First-principles data

When SnPbTi₂O₆ [I4mm, No. 107] is calculated with HSE, the formation energy per atom is -2.40 eV/atom.

We ran PET-OMAD-S (machine-learned potential) on TaGa2Al [I4/mmm] and found that its formation energy per atom is -0.23 eV/atom.

We ran r²SCAN on Fe2Pd4SeS3 [Cm] (remark: doubtful: it includes the strain energy of another functional's geometry) and found that its formation energy per atom is -0.24 eV/atom.

We ran r²SCAN+rVV10 on ordered RbAgCd₀.₅Hg₀.₅Se₂ [C222, No. 21] and found that its formation energy per atom is -0.70 eV/atom.